Computed values

Crystal & Symmetry & Functional & Result \\
\hline
Sc$_{8}$Ru$_{2}$Sn & Imm2 & r2SCAN & density of states at the Fermi level 0.53 per eV per atom \\
A-site-ordered spinel CuInCr$_{4}$S$_{8}$ & - & r2SCAN & bulk modulus 92 GPa \\
Ac$_{2}$ScGaO$_{6}$ & Fm-3m & r2SCAN & effective mass of electrons 0.48 mₑ \\
Fe$_{7}$Pd$_{6}$ & Pbam & r2SCAN & volume per atom 13.5 A^3/atom \\